Simulation summary

- gas-phase reaction PH2(nPr) → PH3 + propene: transition-state theory on PBE0-D3(BJ) (remark: not checked against measurements) log10 of the high-pressure-limit rate constant in s⁻¹ at 200 °C -17.7, log10 of the high-pressure-limit rate constant in s⁻¹ at 300 °C -12.2, log10 of the high-pressure-limit rate constant in s⁻¹ at 400 °C -8.3
- gas-phase reaction Zr(nBu)Cl3 → ZrHCl3 + C4H8, C4H8: 1-butene: transition-state theory on r²SCAN-D4//PBE0-D3(BJ) (remark: not checked against measurements; the saddle lies below the separated products) log10 of the high-pressure-limit rate constant in s⁻¹ at 200 °C 0.6, log10 of the high-pressure-limit rate constant in s⁻¹ at 300 °C 2.7, log10 of the high-pressure-limit rate constant in s⁻¹ at 400 °C 4.3
- gas-phase reaction AlMe2(iPr) → AlHMe2 + propene: transition-state theory on r²SCAN-D4//PBE0-D3(BJ) (remark: not checked against measurements) log10 of the high-pressure-limit rate constant in s⁻¹ at 200 °C 0.2, log10 of the high-pressure-limit rate constant in s⁻¹ at 300 °C 2.4, log10 of the high-pressure-limit rate constant in s⁻¹ at 400 °C 3.9
- gas-phase reaction BH2(tBu) → BH3 + Me2C=CH2: transition-state theory on r²SCAN-D4//PBE0-D3(BJ) (remark: not checked against measurements; the saddle lies below the separated products) log10 of the high-pressure-limit rate constant in s⁻¹ at 200 °C 4.6, log10 of the high-pressure-limit rate constant in s⁻¹ at 300 °C 6.8, log10 of the high-pressure-limit rate constant in s⁻¹ at 400 °C 8.0
- gas-phase reaction W(NtBu)2(OiPr)2 → W(NtBu)2H(OiPr) + Me2CO: transition-state theory on PBE0-D3(BJ) (remark: not checked against measurements) log10 of the high-pressure-limit rate constant in s⁻¹ at 200 °C -4.5, log10 of the high-pressure-limit rate constant in s⁻¹ at 300 °C -1.3, log10 of the high-pressure-limit rate constant in s⁻¹ at 400 °C 0.9
- gas-phase reaction TeH(NEt2) → TeH(NHEt) + C2H4: transition-state theory on PBE0-D3(BJ) (remark: not checked against measurements) log10 of the high-pressure-limit rate constant in s⁻¹ at 200 °C -14.2, log10 of the high-pressure-limit rate constant in s⁻¹ at 300 °C -9.4, log10 of the high-pressure-limit rate constant in s⁻¹ at 400 °C -5.9
- gas-phase reaction WO2HBr → WO2 + HBr: transition-state theory on PBE0-D3(BJ) (remark: not checked against measurements; the saddle lies below the separated products) log10 of the high-pressure-limit rate constant in s⁻¹ at 200 °C -24.7, log10 of the high-pressure-limit rate constant in s⁻¹ at 300 °C -17.5, log10 of the high-pressure-limit rate constant in s⁻¹ at 400 °C -12.4
- gas-phase reaction Si(tBu)F3 → SiHF3 + Me2C=CH2: transition-state theory on CCSD(T)//PBE0-D3(BJ) (remark: not checked against measurements) log10 of the high-pressure-limit rate constant in s⁻¹ at 200 °C -26.0, log10 of the high-pressure-limit rate constant in s⁻¹ at 300 °C -19.1, log10 of the high-pressure-limit rate constant in s⁻¹ at 400 °C -14.3
- gas-phase reaction SnH3(vinyl) → SnH4 + C2H2: transition-state theory on ωB97M(2)//PBE0-D3(BJ) (remark: not checked against measurements) log10 of the high-pressure-limit rate constant in s⁻¹ at 200 °C -26.0, log10 of the high-pressure-limit rate constant in s⁻¹ at 300 °C -19.0, log10 of the high-pressure-limit rate constant in s⁻¹ at 400 °C -14.0
- gas-phase reaction In(OtBu)3 → In(OH)(OtBu)2 + Me2C=CH2: transition-state theory on ωB97M-V//PBE0-D3(BJ) (remark: not checked against measurements) log10 of the high-pressure-limit rate constant in s⁻¹ at 200 °C -13.0, log10 of the high-pressure-limit rate constant in s⁻¹ at 300 °C -8.1, log10 of the high-pressure-limit rate constant in s⁻¹ at 400 °C -4.7
- gas-phase reaction BH2(iPr) → BH3 + propene: transition-state theory on r²SCAN-D4//PBE0-D3(BJ) (remark: not checked against measurements; the saddle lies below the separated products) log10 of the high-pressure-limit rate constant in s⁻¹ at 200 °C 3.1, log10 of the high-pressure-limit rate constant in s⁻¹ at 300 °C 5.6, log10 of the high-pressure-limit rate constant in s⁻¹ at 400 °C 7.4
- gas-phase reaction Y(tBu)3 → YH(tBu)2 + Me2C=CH2: transition-state theory on r²SCAN-D4//PBE0-D3(BJ) (remark: not checked against measurements; the saddle lies below the separated products) log10 of the high-pressure-limit rate constant in s⁻¹ at 200 °C 7.9, log10 of the high-pressure-limit rate constant in s⁻¹ at 300 °C 8.9, log10 of the high-pressure-limit rate constant in s⁻¹ at 400 °C 9.5